First-principles data

polar orthorhombic (Pca21) ZrO2 with Al on 3.12% of the cation sites and Ta on 3.12% of the cation sites, stress-free, one quasi-random Zr30AlTaO64 cell, single domain, axis 1 the long one and 3 along the polarization as counted from fluorite / r²SCAN (remark: not checked against measurements) / piezoelectric modulus d33 -1.9 pm/V / piezoelectric modulus d31 -6.0 pm/V / piezoelectric modulus d32 -2.9 pm/V / piezoelectric modulus d15 -5.3 pm/V / piezoelectric modulus d24 10.1 pm/V / effective d33,f of a film clamped by its substrate, along c -4.31 pm/V